{"compound": "amorphous indium-zinc oxide (1:1 In:Zn)", "system": "Zn atom (bonded to 4 O; 3.88 Å from the defect) at interstitial H (charge -1; as H on metal; nearest metals Zn at 1.7 Å, In at 1.8 Å, Zn at 2.5 Å, In at 2.8 Å and Zn at 3.3 Å)", "method": "r²SCAN", "remark": "such values missed their lab check; a learned potential made the glass; usually not the lowest form at this charge", "quadrupole coupling C_Q of ⁶⁷Zn [MHz]": -24.9, "field-gradient asymmetry η": 0.56}